Calculated properties

Crystal  System  Theory  Remark  net areal density of Ru atoms added per cycle at 300 °C [atoms/nm²]
thermal atomic layer deposition of ruthenium on Ru(0001) from Ru(Me-amd)2(CO)₂, O₂ and NH₃ dosed in that order  doses: 10 Pa for 2 s then 100 Pa for 10 s then 100 Pa for 10 s, with 5 s purges, Me-amd: N,N'-dimethylacetamidinate  a mean-field microkinetic model on RPBE//rev-vdW-DF2 (worse than guessing on published processes)  this model missed its lab check; the precursor already loosens a ligand as it lands; the model has no sink for the precursor's carbon, so any that stays limits growth; no growth of Ru; that may be false, as this functional puts deposition too far uphill  0.10